Simulation summary

r²SCAN gives monoclinic iron cobalt arsenide Fe₃CoAs₄ [P2₁/m] a mean atomic volume of 14 Å3/atom. r²SCAN gives cubic manganese nickel copper antimonide Mn₂NiCuSb₂ [F-43m] a mean atomic volume of 18 Å3/atom. r²SCAN predicts that monoclinic Ga2 Ge1 Mg1 N4 [Pc] has a formation energy per atom of -0.7 eV per atom. HSEsol predicts that MgSiSb2 [I-42d] has a formation energy per atom of -0.1 eV per atom.